Formula & Symmetry & Case & Theory & Remark & Result \\
\hline
kesterite AgCuZnSnSe$_4$ & - & Mg$_\text{Cu}$, at the allowed chemical potentials that minimize its formation energy & r²SCAN+rVV10 with HSE06 band edges & - & formation energy with Fermi level in mid gap 0.26 eV \\
Cu2B2SeS3 & C2 & S on B's site & r²SCAN with HSE06 band edges & further charges may be stable & unpaired electrons (charge 0) 1; unpaired electrons (charge -2) 1; unpaired electrons (charge -3) 0.00 \\
Cs2Hg3I8·H2O & Cm & (010) surface, ending in HgI over I, from the bulk band edges & r²SCAN+rVV10 & - & electron affinity 4.5 eV \\
Ru2 Si3 & Pbcn & N$_\text{Si}$, 8d (0.13, 0.4, 0.4), at the defect's most favourable chemical potentials & r²SCAN with HSE06 band edges & further charges may be stable & formation energy with Fermi level at valence band top (charge +1) 4.53 eV; formation energy with Fermi level at valence band top (charge -1) 5.54 eV; formation energy with Fermi level at valence band top (charge -3) 6.86 eV \\
Al2 O3 & - & Sn–vacancy pair moving on the Al sublattice, corundum, doubly negative & RPA+ on r²SCAN's orbitals & 1 of the search's elastic bands or relaxations gave no result, which could hide a lower path; this method missed its lab check & migration barrier (within the (0 0 1) plane) 2.49 eV \\
(10-10)-oriented Ba1 Cu1 P1 surface & P6$_3$/mmc & a half layer of Ba termination above CuP & r2SCAN & - & outer atoms move out from slab middle (Ba) -0.08 Å \\
4H-SiC & - & P$_\text{C}$-As$_\text{Si}$ associate & r2SCAN & As_Si–P_C(+2) can rearrange into a lower defect & lowest energy found relative to the nearest pair (charge +2, 3.61 Å apart) -0.12 eV \\
rock-salt TaC & Fm-3m & dilute Si solute & r2SCAN & it replaces Ta; with a chemical potential of -1.38 eV for the replaced atom & heat of solution from its element 1.97 eV \\